Task: estimate the GGA-PBE result for tetragonal Ca2As [I4/mmm].
Answer: net magnetization 0.0 μB per atom

Task: estimate the r2SCAN meta-GGA result for V3Re3RuSi [R3m].
Answer: net magnetization 0.0 μB per atom

Task: estimate the GGA-PBE result for CaBe6 [Pm-3m].
Answer: net magnetization 0.0 μB per atom

Q: What does vdW-DF-cx give for Mg(OH)2·H2O [C2]?
A: The net magnetization is 0.0 μB per atom.

Q: What does r2SCAN+rVV10 give for monoclinic CrK2Cl4 [C2/m]?
A: The net magnetization is 0.0 μB per atom.

Q: What does r2SCAN meta-GGA give for triclinic Be4Cl3F5 [P1]?
A: The net magnetization is 0.0 μB per atom.

Q: What does GGA-PBE give for tetragonal SnPt2Tb2 [P4/mbm] (remark: 4f moments left out)?
A: The net magnetization is 0.0 μB per atom.

Q: What does GGA-PBE give for Ba2Hf3O8 [Cmmm]?
A: The net magnetization is 0.0 μB per atom.

Task: estimate the r2SCAN+D4 result for trigonal Ti2SbTe2 [P-3m1].
Answer: net magnetization 0.0 μB per atom

Task: estimate the r2SCAN+rVV10 result for triclinic Cd(OH)Cl·2H2O [P1].
Answer: net magnetization 0.0 μB per atom

Task: estimate the r2SCAN meta-GGA result for cubic BeBaSiO4 [F-43m].
Answer: net magnetization 0.0 μB per atom

Q: What does r2SCAN+U give for Fe2V4O13 [P-4]?
A: The net magnetization is 0.0 μB per atom.